First-principles data

* Sc2ZrTlP2Se2 (R-3m): r2SCAN crystallographic density D<sub>x</sub> 5.72 g cm⁻³, energy above the lowest-energy combination of other phases 20 meV/atom, cohesive energy (E<sub>coh</sub>) 4.98 eV/atom, density of states at the Fermi energy 0.19 per eV per atom
* BaSrPtGaO<sub>2</sub> (P4/nmm): r2SCAN crystallographic density D<sub>x</sub> 7.57 g cm⁻³, energy above the lowest-energy combination of other phases 89 meV/atom, cohesive energy (E<sub>coh</sub>) 5.06 eV/atom, density of states at the Fermi energy 0.13 per eV per atom
* La<sub>2</sub>Ni<sub>2</sub>Se (P6<sub>3</sub>/mmc): r2SCAN crystallographic density D<sub>x</sub> 6.79 g cm⁻³, energy above the lowest-energy combination of other phases 13 meV/atom, cohesive energy (E<sub>coh</sub>) 4.99 eV/atom, density of states at the Fermi energy 0.87 per eV per atom
* VGeSi (P3<sub>2</sub>12): r2SCAN crystallographic density D<sub>x</sub> 6.24 g cm⁻³, energy above the lowest-energy combination of other phases 109 meV/atom, cohesive energy (E<sub>coh</sub>) 4.67 eV/atom, density of states at the Fermi energy 0.44 per eV per atom
* orthorhombic Bi<sub>2</sub>Se<sub>3</sub> (Pnma): r2SCAN+rVV10 crystallographic density D<sub>x</sub> 7.20 g cm⁻³, energy above the lowest-energy combination of other phases 83 meV/atom, cohesive energy (E<sub>coh</sub>) 3.00 eV/atom [experiment: Bi2Se3 (R-3m): cohesive energy 2.62 eV per atom (heats of formation); Bi2Se3 (paraguanajuatite, R-3m): density 7.68 g/cm³ (single crystal)]
* NiTi<sub>8</sub>O<sub>18</sub> (C2/m): r2SCAN crystallographic density D<sub>x</sub> 4.01 g cm⁻³, energy above the lowest-energy combination of other phases 45 meV/atom, cohesive energy (E<sub>coh</sub>) 6.47 eV/atom
* TaS<sub>2</sub> (Ama2): r2SCAN+rVV10 crystallographic density D<sub>x</sub> 6.67 g cm⁻³, energy above the lowest-energy combination of other phases 10 meV/atom, cohesive energy (E<sub>coh</sub>) 6.03 eV/atom [experiment: TaS2 (phase not stated): density 6.9 g/cm³, cohesive energy 5.87 eV per atom]
* Lu<sub>3</sub>Sc<sub>2</sub>Ga<sub>3</sub>O<sub>12</sub> (Ia-3d): r2SCAN crystallographic density D<sub>x</sub> 7.13 g cm⁻³, energy above the lowest-energy combination of other phases -2 meV/atom, cohesive energy (E<sub>coh</sub>) 6.40 eV/atom
* Rb4MgW2O6F6 (R-3m): r2SCAN crystallographic density D<sub>x</sub> 5.47 g cm⁻³, energy above the lowest-energy combination of other phases 25 meV/atom, cohesive energy (E<sub>coh</sub>) 5.12 eV/atom
* GaAl2N3 (Cc): r2SCAN crystallographic density D<sub>x</sub> 4.28 g cm⁻³, energy above the lowest-energy combination of other phases 3 meV/atom, cohesive energy (E<sub>coh</sub>) 5.37 eV/atom
* La<sub>5</sub>Si<sub>4</sub> (P6/mmm): r2SCAN crystallographic density D<sub>x</sub> 5.48 g cm⁻³, energy above the lowest-energy combination of other phases 27 meV/atom, cohesive energy (E<sub>coh</sub>) 5.00 eV/atom, density of states at the Fermi energy 0.79 per eV per atom [experiment: La5Si4 (P41212): density 5.372 g/cm³ (X-ray)]
* SrSnTe<sub>2</sub> (P4/mmm): r2SCAN crystallographic density D<sub>x</sub> 5.44 g cm⁻³, energy above the lowest-energy combination of other phases 30 meV/atom, cohesive energy (E<sub>coh</sub>) 3.52 eV/atom
* Zr<sub>4</sub>V<sub>4</sub>Ge<sub>3</sub>Si (Cmcm): r2SCAN crystallographic density D<sub>x</sub> 6.65 g cm⁻³, energy above the lowest-energy combination of other phases 3 meV/atom, cohesive energy (E<sub>coh</sub>) 5.58 eV/atom, density of states at the Fermi energy 0.36 per eV per atom
* BaSrBe4N4 (P4/nbm): r2SCAN+rVV10 crystallographic density D<sub>x</sub> 4.20 g cm⁻³, energy above the lowest-energy combination of other phases 0 meV/atom, cohesive energy (E<sub>coh</sub>) 5.12 eV/atom
* Ga<sub>2</sub>Ir<sub>3</sub>Se<sub>4</sub> (P2<sub>1</sub>/c): r2SCAN crystallographic density D<sub>x</sub> 10.38 g cm⁻³, energy above the lowest-energy combination of other phases 29 meV/atom, cohesive energy (E<sub>coh</sub>) 4.57 eV/atom
* YTh<sub>3</sub>C<sub>4</sub> (R-3m): r2SCAN crystallographic density D<sub>x</sub> 9.36 g cm⁻³, energy above the lowest-energy combination of other phases 67 meV/atom, cohesive energy (E<sub>coh</sub>) 6.91 eV/atom, density of states at the Fermi energy 0.60 per eV per atom
* Pb<sub>2</sub>Hf<sub>5</sub>N<sub>4</sub> (P-6m2): r2SCAN crystallographic density D<sub>x</sub> 12.79 g cm⁻³, energy above the lowest-energy combination of other phases 64 meV/atom, cohesive energy (E<sub>coh</sub>) 6.51 eV/atom, density of states at the Fermi energy 0.32 per eV per atom
* Sc<sub>3</sub>Hf<sub>6</sub>Ti<sub>3</sub>AsTe<sub>23</sub> (P31m): r2SCAN crystallographic density D<sub>x</sub> 6.55 g cm⁻³, energy above the lowest-energy combination of other phases 44 meV/atom, cohesive energy (E<sub>coh</sub>) 4.28 eV/atom, density of states at the Fermi energy 0.27 per eV per atom
* MgTa<sub>2</sub>O<sub>4</sub> (Pnnm): r2SCAN crystallographic density D<sub>x</sub> 9.63 g cm⁻³, energy above the lowest-energy combination of other phases 48 meV/atom, cohesive energy (E<sub>coh</sub>) 6.86 eV/atom
* Ti<sub>3</sub>NbVO<sub>11</sub> (P2<sub>1</sub>/m): r2SCAN+rVV10 crystallographic density D<sub>x</sub> 4.15 g cm⁻³, energy above the lowest-energy combination of other phases 66 meV/atom, cohesive energy (E<sub>coh</sub>) 6.65 eV/atom
* ScMn<sub>6</sub>Sn<sub>7</sub> (R3m): r2SCAN crystallographic density D<sub>x</sub> 7.13 g cm⁻³, energy above the lowest-energy combination of other phases 89 meV/atom, cohesive energy (E<sub>coh</sub>) 3.36 eV/atom, density of states at the Fermi energy 0.62 per eV per atom
* TlGd<sub>4</sub>Al<sub>3</sub>Nb<sub>2</sub>O<sub>16</sub> (P2<sub>1</sub>/c): r2SCAN+rVV10 crystallographic density D<sub>x</sub> 7.25 g cm⁻³, energy above the lowest-energy combination of other phases 27 meV/atom, cohesive energy (E<sub>coh</sub>) 6.80 eV/atom
* η-carbide-type Ti<sub>4</sub>Ir<sub>2</sub>O: r2SCAN crystallographic density D<sub>x</sub> 10.04 g cm⁻³, cohesive energy (E<sub>coh</sub>) 6.55 eV/atom, density of states at the Fermi energy 0.862 per eV per atom
* RbNb<sub>4</sub>O<sub>10</sub> (C2/m): r2SCAN crystallographic density D<sub>x</sub> 4.02 g cm⁻³, energy above the lowest-energy combination of other phases 44 meV/atom, cohesive energy (E<sub>coh</sub>) 6.45 eV/atom, density of states at the Fermi energy 0.16 per eV per atom
* Pt<sub>2</sub>CuSi<sub>2</sub> (P-3m1): r2SCAN crystallographic density D<sub>x</sub> 11.31 g cm⁻³, energy above the lowest-energy combination of other phases 58 meV/atom, cohesive energy (E<sub>coh</sub>) 5.41 eV/atom, density of states at the Fermi energy 0.23 per eV per atom
* Sn7Ge3O20 (Cmmm): r2SCAN crystallographic density D<sub>x</sub> 6.71 g cm⁻³, energy above the lowest-energy combination of other phases 33 meV/atom, cohesive energy (E<sub>coh</sub>) 4.82 eV/atom
* Ti<sub>3</sub>WC<sub>4</sub> (P6<sub>3</sub>mc): r2SCAN crystallographic density D<sub>x</sub> 7.71 g cm⁻³, energy above the lowest-energy combination of other phases 4 meV/atom, cohesive energy (E<sub>coh</sub>) 7.36 eV/atom, density of states at the Fermi energy 0.17 per eV per atom
* La4Pd3O8 (I4/mmm): r2SCAN crystallographic density D<sub>x</sub> 7.56 g cm⁻³, energy above the lowest-energy combination of other phases 141 meV/atom, cohesive energy (E<sub>coh</sub>) 5.90 eV/atom, density of states at the Fermi energy 0.15 per eV per atom
* NaLa2Lu3 (P-3m1): r2SCAN crystallographic density D<sub>x</sub> 6.91 g cm⁻³, energy above the lowest-energy combination of other phases 83 meV/atom, cohesive energy (E<sub>coh</sub>) 3.57 eV/atom, density of states at the Fermi energy 0.96 per eV per atom
* W<sub>3</sub>Te<sub>2</sub>Se<sub>4</sub> (Cmcm): r2SCAN crystallographic density D<sub>x</sub> 8.73 g cm⁻³, energy above the lowest-energy combination of other phases 21 meV/atom, cohesive energy (E<sub>coh</sub>) 4.71 eV/atom
* Cs₂InBTe₅ (No. 2): r2SCAN+rVV10 crystallographic density D<sub>x</sub> 4.86 g cm⁻³, energy above the lowest-energy combination of other phases 79 meV/atom, cohesive energy (E<sub>coh</sub>) 3.16 eV/atom
* Ca<sub>4</sub>Ce<sub>4</sub>Al<sub>4</sub>Ge<sub>3</sub>SiO<sub>24</sub> (R3): r2SCAN+U crystallographic density D<sub>x</sub> 5.79 g cm⁻³, energy above the lowest-energy combination of other phases 64 meV/atom